First-principles data

SrAgZn2Ge (Imm2) / r2SCAN meta-GGA / rigidity modulus 31.4 GPa / Young modulus 80.9 GPa / Poisson ratio (ν) 0.29 / D_calc 6.40 g/cm3 / hydrostatic bulk modulus 63.5 GPa / universal anisotropic index 0.51
Zr4Co2In4Ga (P2/m, No. 10) / r2SCAN meta-GGA / E_form -0.41 eV/atom
Pu3PbH (Pm-3m) / r2SCAN meta-GGA / volume-normalized absorption cross section of a small nanosphere in water (400–700 nm) 15 μm²/μm³ / volume-normalized absorption cross section of a small nanosphere in water (700–1350 nm) 4.0 μm²/μm³
MgAl2SnO6 (R3, No. 146) / HSE06 hybrid DFT / calculated Eg (direct) 5.22 eV / calculated band gap with SOC 5.16 eV / calculated direct band gap with SOC 5.21 eV